{"formula": "Mn4Co8Al2SnSi", "sg": "C2/m, no. 12", "xc": "DFT (LDA)", "average DOS within approximately ±0.4 eV of the Fermi level [states/eV per atom]": 0.555, "spin polarization ratio near the Fermi energy [%]": 54.99, "highest spin moment of any atom [Bohr magnetons]": 2.783}
{"formula": "Ta4CuGa", "sg": "P4/mcc, no. 124", "xc": "DFT-HSE06", "average DOS within approximately ±0.4 eV of the Fermi level [states/eV per atom]": 0.559}
{"formula": "CaHf3N4", "sg": "P6_3/mmc, no. 194", "case": "sodium replacing calcium, 1 in 6", "xc": "DFT-HSE06", "remark": "doubtful: the cells may differ in a second way, such as a distortion that only some of them made, so their differences needn't come from the stated change", "average DOS within approximately ±0.4 eV of the Fermi level [states/eV per atom]": 0.174}
{"formula": "Mo12Ir2PtAl", "sg": "Pmm2", "case": "neutral Ir-on-Mo antisite (next to 3 Ir, 10 Mo and 1 Pt), 32-atom cell", "xc": "DFT-r2SCAN", "average DOS within approximately ±0.4 eV of the Fermi level [states/eV per atom]": 0.799}
{"formula": "YPdZnGe2", "sg": "I-4m2, no. 119", "case": "antimony replacing germanium, 1 in 10", "xc": "r2SCAN+D3(BJ)", "average DOS within approximately ±0.4 eV of the Fermi level [states/eV per atom]": 0.206}
{"formula": "Y7LuAsP3Te4", "sg": "Cm, no. 8", "case": "close pair", "xc": "HSE12", "average DOS within approximately ±0.4 eV of the Fermi level [states/eV per atom]": 0.287}
{"formula": "Nb2CN", "sg": "P3m1, no. 156", "xc": "HISS", "average DOS within approximately ±0.4 eV of the Fermi level [states/eV per atom]": 0.315}
{"formula": "Ta2Zn3Al3", "sg": "Pmmm, no. 47", "case": "neutral zinc vacancy (next to 4 Al, 4 Ta and 4 Zn), 32-atom cell", "xc": "DFT-HSE06", "average DOS within approximately ±0.4 eV of the Fermi level [states/eV per atom]": 0.226}
{"formula": "TiTaCo2", "sg": "P4/mmm, no. 123", "case": "neutral cobalt vacancy, 32-atom cell", "xc": "DFT-r2SCAN", "average DOS within approximately ±0.4 eV of the Fermi level [states/eV per atom]": 0.744}
{"formula": "Mg2Pt9Ag", "sg": "P4/mmm, no. 123", "xc": "DFT-HSE06", "average DOS within approximately ±0.4 eV of the Fermi level [states/eV per atom]": 0.622}
{"formula": "Hf4ZrCN4", "sg": "I4mm, no. 107", "case": "arsenic replacing nitrogen (site 1 of 4), 1 in 20", "xc": "DFT-r2SCAN", "average DOS within approximately ±0.4 eV of the Fermi level [states/eV per atom]": 0.262}
{"formula": "ZrTa3Ga2", "sg": "Fmm2", "xc": "DFT-HSE06", "average DOS within approximately ±0.4 eV of the Fermi level [states/eV per atom]": 0.382}